Computed values

At the DD-r2SCAN level, the H-N pair (H(i)–N(O)) in beta-gallia in C2/m, No. 12 (O site in a shell of 3 Ga, mean radius 1.87 Å, charge states +1 and 0 with net moments of 1 μB and 0 μB respectively, the +1 state being metastable) (remark: one charge is never the lowest (negative U); from an extrapolated curve; such barriers missed their lab check, and real ones can be far lower) shows a Marcus capture barrier (electron capture at charge +1) of 1.22 eV.
According to HISS, the Ti-Be pair (Ti(Si)–Be(Si)) in 4H-silicon carbide (hk configuration on Si sites, total magnetic moment 2 μ_B for q = 0 and 1 μ_B for q = -1) (remark: the spin is unsure; such barriers missed their lab check, and real ones can be far lower) has a Marcus capture barrier (hole capture at charge -1) of 0.00 eV.
According to DFT (r2SCAN), Se on O's site in monoclinic ZrO2 in P21/c (on the O site with 4 Zr neighbours at a mean 2.21 Å, net spin 0 μB at charge +6 and 1 μB at charge +5, in a metastable form at charge +6) (remark: it has rearranged away from the named sites; one charge is never the lowest (negative U); an unsure charge correction; other motions may carry the capture; the carrier changes its orbital on the way; one vibration describes it poorly; from an extrapolated curve; such barriers missed their lab check, and real ones can be far lower) has a Marcus capture barrier (electron capture at charge +6) of 0.37 eV.
At the DFT (r2SCAN) level, the vacancy-C pair (V(As)–C(As)) in zinc blende gallium(III) arsenide in F-43m, No. 216 (μ_tot(q = 0) = 0 μB, μ_tot(q = -1) = 1 μB, q = 0 in a metastable atomic configuration) (remark: one charge is never the lowest (negative U); other motions may carry the capture; such barriers missed their lab check, and real ones can be far lower) shows a Marcus capture barrier (hole capture at charge -1) of 0.13 eV.
At the HISS level, the Si-Al pair (Si(N)–Al(Si)) in beta-silicon nitride in P63/m, No. 176 (N site in a shell of 3 Si, mean radius 1.73 Å, charge states 0 and -1 with net moments of 0 μB and 1 μB respectively, the -1 state being metastable) (remark: one charge is never the lowest (negative U); the pair isn't bound at some charges; other motions may carry the capture; such barriers missed their lab check, and real ones can be far lower) shows a Marcus capture barrier (hole capture at charge -1) of 2.08 eV.